DFT results

transition-state theory on RPBE with r2SCAN+rVV10's prefactor run on a single Cu adatom on Pt(100) (remark: the same calculation in r2SCAN+rVV10 missed its lab check on barriers; the prefactor is assumed, and may be tenfold off) finished: kex per path, adatom ↔ surface atom (T = 25 °C) = 32 s⁻¹, kex per path, adatom ↔ surface atom (T = 100 °C) = 5400 s⁻¹, kex per path, adatom ↔ surface atom (T = 250 °C) = 1.9e+06 s⁻¹, kex per path, adatom ↔ surface atom (T = 400 °C) = 4.8e+07 s⁻¹
transition-state theory on r2SCAN+rVV10 with PBEsol's prefactor run on Co adatom on pseudomorphic 2 ML Ni/Cu(100) (remark: not checked against measurements; the added element's arrangement is assumed; the prefactor is assumed, and may be tenfold off) finished: kex per path, adatom ↔ surface atom (T = 25 °C) = 0.00019 s⁻¹, kex per path, adatom ↔ surface atom (T = 100 °C) = 0.36 s⁻¹, kex per path, adatom ↔ surface atom (T = 250 °C) = 1900 s⁻¹, kex per path, adatom ↔ surface atom (T = 400 °C) = 230000 s⁻¹
transition-state theory on PBEsol with r2SCAN+rVV10's prefactor run on a single W adatom on Nb(100) (remark: the same calculation in r2SCAN+rVV10 missed its lab check on barriers; the prefactor is assumed, and may be tenfold off) finished: kex per path, adatom ↔ surface atom (T = 25 °C) = 3.1e-19 s⁻¹, kex per path, adatom ↔ surface atom (T = 100 °C) = 5.4e-13 s⁻¹, kex per path, adatom ↔ surface atom (T = 250 °C) = 6.9e-06 s⁻¹, kex per path, adatom ↔ surface atom (T = 400 °C) = 0.060 s⁻¹
transition-state theory on PBEsol with r2SCAN+rVV10's prefactor run on a single Sn adatom on Au(111) (remark: the same calculation in r2SCAN+rVV10 missed its lab check on barriers; the prefactor is assumed, and may be tenfold off) finished: kex per path, adatom ↔ surface atom (T = 25 °C) = 1.4 s⁻¹, kex per path, adatom ↔ surface atom (T = 100 °C) = 370 s⁻¹, kex per path, adatom ↔ surface atom (T = 250 °C) = 220000 s⁻¹, kex per path, adatom ↔ surface atom (T = 400 °C) = 7.6e+06 s⁻¹
transition-state theory on RPBE with PBEsol's prefactor run on niobium adatom on tungsten (211) (remark: the same calculation in r2SCAN+rVV10 missed its lab check on barriers; the prefactor is assumed, and may be tenfold off) finished: kex per path, adatom ↔ surface atom (T = 25 °C) = 7.5e-21 s⁻¹, kex per path, adatom ↔ surface atom (T = 100 °C) = 2.6e-14 s⁻¹, kex per path, adatom ↔ surface atom (T = 250 °C) = 7.5e-07 s⁻¹, kex per path, adatom ↔ surface atom (T = 400 °C) = 0.010 s⁻¹